DFT results

## β-MgMoO4 (C2/m), N on O's site, site 4i at 0.14 0 0.04
r²SCAN with HSE06 band edges results
zero-phonon line energy E_ZPL for capture of an electron by the defect with charge 0: 3.22 eV
relaxation energy for electron capture in charge state 0: 1.02 eV
average phonon energy ⟨ħω⟩ for electron trapping at a defect of charge 0: 72 meV
Huang–Rhys factor (lower bound) for electron capture in the 0 charge state: 14.1
classical activation energy for non-radiative electron capture by a centre of charge 0: 1.19 eV
photoluminescence peak energy for radiative recombination of a conduction-band electron with the defect in charge state 0: 2.20 eV

## beta-Ga2Se3 (Cc), Fe on Ga's site, site 4a at 0.03 0.25 0.5
r²SCAN with HSE06 band edges results
ZPL for capture of a valence-band hole (initial charge state -1): 1.07 eV
Franck–Condon shift for hole capture at charge -1: 0.19 eV
mean phonon energy ħω for hole capture at q = -1: 25 meV
lower bound on the HR factor for hole capture at charge -1: 7.4
classical hole capture barrier (q = -1): 1.03 eV
luminescence peak if a centre of charge -1 captures a hole radiatively: 0.88 eV

## olivine-type GeMg₂S₄, Sb substituting for Ge
r²SCAN with HSE06 band edges results
ZPL for capture of a valence-band hole (initial charge state 0): 2.05 eV
Franck–Condon shift for hole capture at charge 0: 0.70 eV
mean phonon energy ħω for hole capture at q = 0: 32 meV
lower bound on the HR factor for hole capture at charge 0: 21.8
classical hole capture barrier (q = 0): 0.65 eV
luminescence peak if a centre of charge 0 captures a hole radiatively: 1.35 eV

## MgAl2TiO6 (R3), Be on Al's site, site 3a at 0 0 0.21
r²SCAN with HSE06 band edges results
zero-phonon line energy E_ZPL for capture of an electron by the defect with charge 0: 3.99 eV
relaxation energy for electron capture in charge state 0: 1.23 eV
average phonon energy ⟨ħω⟩ for electron trapping at a defect of charge 0: 70 meV
Huang–Rhys factor (lower bound) for electron capture in the 0 charge state: 17.5
classical activation energy for non-radiative electron capture by a centre of charge 0: 1.55 eV
photoluminescence peak energy for radiative recombination of a conduction-band electron with the defect in charge state 0: 2.76 eV

## S₄Y₂Zn (Pnma), N substituting for S, direct coordinates 0.41 0.25 0.27, Wyckoff symbol 4c
r²SCAN with HSE06 band edges results
zero-phonon line energy E_ZPL for capture of an electron by the defect with charge 0: 3.00 eV
relaxation energy for electron capture in charge state 0: 0.61 eV
average phonon energy ⟨ħω⟩ for electron trapping at a defect of charge 0: 33 meV
Huang–Rhys factor (lower bound) for electron capture in the 0 charge state: 18.6
classical activation energy for non-radiative electron capture by a centre of charge 0: 2.38 eV
photoluminescence peak energy for radiative recombination of a conduction-band electron with the defect in charge state 0: 2.40 eV

## beta-B₄O₇Sn, Ge substituting for B, site 4b, x/a = 0.12, y/b = 0.67, z/c = 0.45
r²SCAN with HSE06 band edges results
remark: further charges may be stable
ZPL for capture of a valence-band hole (initial charge state -1): 2.58 eV
Franck–Condon shift for hole capture at charge -1: 0.94 eV
mean phonon energy ħω for hole capture at q = -1: 87 meV
lower bound on the HR factor for hole capture at charge -1: 10.7
classical hole capture barrier (q = -1): 0.72 eV
luminescence peak if a centre of charge -1 captures a hole radiatively: 1.64 eV

## TeZn (F-43m), Sb substituting for Te
HSE06 results
zero-phonon line energy E_ZPL for capture of an electron by the defect with charge 0: 1.84 eV
relaxation energy for electron capture in charge state 0: 0.20 eV
average phonon energy ⟨ħω⟩ for electron trapping at a defect of charge 0: 22 meV
Huang–Rhys factor (lower bound) for electron capture in the 0 charge state: 9.0
classical activation energy for non-radiative electron capture by a centre of charge 0: 3.40 eV
photoluminescence peak energy for radiative recombination of a conduction-band electron with the defect in charge state 0: 1.64 eV

## AlCuS₄Zn₂ (I-42m), Mg substituting for Al
r²SCAN with HSE06 band edges results
remark: further charges may be stable
zero-phonon line energy E_ZPL for capture of an electron by the defect with charge 0: 2.56 eV
relaxation energy for electron capture in charge state 0: 0.14 eV
photoluminescence peak energy for radiative recombination of a conduction-band electron with the defect in charge state 0: 2.42 eV
FWHM at 300 K of the luminescence from electron capture by a centre of charge 0: 0.20 eV

## ordered Mg₀.₅Zn₀.₅Se (Cm), antisite Zn on the Se sublattice, Wyckoff position 2a (0.93, 0, 0.32)
r²SCAN+rVV10 with HSE06 band edges results
remark: further charges may be stable
ZPL for capture of a valence-band hole (initial charge state 0): 1.61 eV
Franck–Condon shift for hole capture at charge 0: 0.82 eV
mean phonon energy ħω for hole capture at q = 0: 16 meV
lower bound on the HR factor for hole capture at charge 0: 50.4
classical hole capture barrier (q = 0): 0.19 eV
luminescence peak if a centre of charge 0 captures a hole radiatively: 0.79 eV

## tetragonal FOY, Mg substituting for Y
r²SCAN with HSE06 band edges results
remark: further charges may be stable
zero-phonon line energy E_ZPL for capture of an electron by the defect with charge 0: 5.24 eV
relaxation energy for electron capture in charge state 0: 1.69 eV
average phonon energy ⟨ħω⟩ for electron trapping at a defect of charge 0: 52 meV
Huang–Rhys factor (lower bound) for electron capture in the 0 charge state: 32.3
classical activation energy for non-radiative electron capture by a centre of charge 0: 1.86 eV
photoluminescence peak energy for radiative recombination of a conduction-band electron with the defect in charge state 0: 3.55 eV

## Mg4Nb2O9 (P-3c1), Li on Mg's site, site 4d at 1/3 2/3 0.02
r²SCAN with HSE06 band edges results
remark: further charges may be stable
zero-phonon line energy E_ZPL for capture of an electron by the defect with charge 0: 4.12 eV
relaxation energy for electron capture in charge state 0: 1.43 eV
average phonon energy ⟨ħω⟩ for electron trapping at a defect of charge 0: 57 meV
Huang–Rhys factor (lower bound) for electron capture in the 0 charge state: 25.1
classical activation energy for non-radiative electron capture by a centre of charge 0: 1.26 eV
photoluminescence peak energy for radiative recombination of a conduction-band electron with the defect in charge state 0: 2.68 eV

## AlBiNi₂Ti₂ (I-42d), C substituting for Bi
r²SCAN with HSE06 band edges results
remark: further charges may be stable
zero-phonon line energy E_ZPL for capture of an electron by the defect with charge 0: 0.44 eV
relaxation energy for electron capture in charge state 0: 0.30 eV
average phonon energy ⟨ħω⟩ for electron trapping at a defect of charge 0: 20 meV
Huang–Rhys factor (lower bound) for electron capture in the 0 charge state: 15.2
classical activation energy for non-radiative electron capture by a centre of charge 0: 0.01 eV